AsFrSn (P63mc), Mössbauer hyperfine parameters of 119Sn / r²SCAN+rVV10 / isomer shift against CaSnO3 or SnO2 (Sn) 2.45 mm/s / quadrupole splitting (Sn) 1.27 mm/s / field gradient Vzz (Sn) -15.3 ×10²¹ V/m² / field gradient's asymmetry (Sn) 0.00
CuHo3S7Sn (P63), Mössbauer hyperfine parameters of 119Sn / r2SCAN / isomer shift against CaSnO3 or SnO2 (Sn) 1.38 mm/s / quadrupole splitting (Sn) 0.28 mm/s / field gradient Vzz (Sn) -3.41 ×10²¹ V/m² / field gradient's asymmetry (Sn) 0.00